Computed values

crystal, symmetry, case, theory, remark, result, observed
LiBiTiSnO6, "R3, #146", +0.75% uniaxial strain along [11-20], DFT-PBEsol, doubtful, harmonic average of the effective mass of holes over crystal directions 2.260 m0, -
RbO3Br, "R3m, #160", on the lattice of CsO3Br, DFT-PBE, -, harmonic average of the effective mass of holes over crystal directions 5.096 m0, -
GeSi11, "R3, #146", -, GFN1-xTB (tight binding), -, harmonic average of the effective mass of holes over crystal directions 0.360 m0; VRH shear modulus G 43.85 GPa; VRH-averaged elastic modulus E 111.6 GPa; C11 148.3 GPa; C12 52.82 GPa, -
Ge5Si7, Cm, -, DFT-PBE, -, harmonic average of the effective mass of holes over crystal directions 0.140 m0, -
aluminum vanadate (AlVO4), "I-4m2, #119", -, DFT-PBE, doubtful, harmonic average of the effective mass of holes over crystal directions 1.931 m0, -
Ga2AlB3N6, "R3, #146", -, DFT (LDA), -, harmonic average of the effective mass of holes over crystal directions 1.171 m0, -
cubic perovskite cesium tin bromide, -, +2% uniaxial strain along [110], GLLB-SC, -, harmonic average of the effective mass of holes over crystal directions 0.110 m0, -
tantalum pentoxide (Ta2O5), "Pbam, #55", -, DFT (LDA), doubtful, harmonic average of the effective mass of holes over crystal directions 4.375 m0, -
ordered Cd0.8Zn0.2Te, "Imm2, #44", -3% biaxial strain in the (001) plane, optB88-vdW, -, harmonic average of the effective mass of holes over crystal directions 0.131 m0, -
ordered In0.2Sc0.8N, "R-3m, #166", -, DFT-PBEsol, -, harmonic average of the effective mass of holes over crystal directions 0.394 m0, -
ordered LiTa0.5Nb0.5O3, "R-3, #148", "+2% biaxial strain in the (0001) plane, other dimensions held", mBJ, -, harmonic average of the effective mass of holes over crystal directions 2.801 m0, -
MoSeTe, "P6_3mc, #186", -, GLLB-SC, -, harmonic average of the effective mass of holes over crystal directions 1.082 m0, -
Sb2SSeI2, "P2_1/m, #11", -, PBE+D3(BJ), -, harmonic average of the effective mass of holes over crystal directions 1.219 m0, -
MgLa2O4, "I4/mmm, #139", -, DFT-PBE, -, harmonic average of the effective mass of holes over crystal directions 1.880 m0, -
orthorhombic MgSiN2, Pna21, "-3% biaxial strain in the (100) plane, other dimensions held", DFT-PBE, -, harmonic average of the effective mass of holes over crystal directions 1.336 m0, -
ScB2N3, C2/m, on the lattice of AlB2N3, rVV10, doubtful, harmonic average of the effective mass of holes over crystal directions 1.981 m0, -
K2NiF4-type strontium orthostannate, "I4/mmm, #139", +2% biaxial strain in the (001) plane, DFT-PBEsol, -, harmonic average of the effective mass of holes over crystal directions 1.333 m0; E_strained − E_unstrained 7.246 meV/atom; ⟨σ∥⟩ (tension positive) 3.974 GPa, -
CSiO4, "P321, #150", -, DFT-r2SCAN, -, harmonic average of the effective mass of holes over crystal directions 1.625 m0, -
Zn3WN4, "Pmc2_1, #26", -, GLLB-SC, -, harmonic average of the effective mass of holes over crystal directions 1.693 m0, -
Si2CGe, I-42d, +1% biaxial strain in the (001) plane, DFT-PBEsol, doubtful: the gap is so narrow that the bands may be inverted, harmonic average of the effective mass of holes over crystal directions 0.540 m0, -
ordered Hg0.5Zn0.5Ga2S4, "C2, #5", at 6 GPa, DFT-r2SCAN, -, harmonic average of the effective mass of holes over crystal directions 0.432 m0, -
ordered Hf0.5Ti0.5O2, "Cm, #8", +3% biaxial strain in the (010) plane, PW91, doubtful, harmonic average of the effective mass of holes over crystal directions 4.029 m0, -
RbPbI2Br, "P4/mmm, #123", at 1 GPa, rVV10, -, harmonic average of the effective mass of holes over crystal directions 0.132 m0, -
LuAgZnP2, "P3m1, #156", -, DFT-PBE, -, harmonic average of the effective mass of holes over crystal directions 0.167 m0, -
CdZnS2, Cm, +3.6% shear strain between [100] and [010], DFT-PBE, -, harmonic average of the effective mass of holes over crystal directions 0.407 m0, -
GeHfO4, P-421m, -, RPBE, -, harmonic average of the effective mass of holes over crystal directions 1.971 m0, -
RbLuSbI, "R3m, #160", at 4 GPa, DFT-PBEsol, -, harmonic average of the effective mass of holes over crystal directions 0.547 m0, -
Bi2SbAsSe3Te3, -, 2D sheet, r²SCAN+SOC, doubtful, harmonic average of the effective mass of holes over crystal directions 0.564 m0, -
Ga3TeSeS, -, 2D sheet, DFT-PBE, doubtful, harmonic average of the effective mass of holes over crystal directions 5.333 m0, -
InB3N4, "P-43m, #215", -, DFT-r2SCAN, -, harmonic average of the effective mass of holes over crystal directions 0.902 m0, -
silicon (Si), "I-43m, #217", at 0.5 GPa, GLLB-SC, -, harmonic average of the effective mass of holes over crystal directions 0.438 m0, Si (Fd-3m) at ambient pressure: hole mass 0.537 m_e
WTeMo2O12, P4, -0.75% biaxial strain in the (100) plane, DFT-PBEsol, doubtful, harmonic average of the effective mass of holes over crystal directions 1.798 m0, -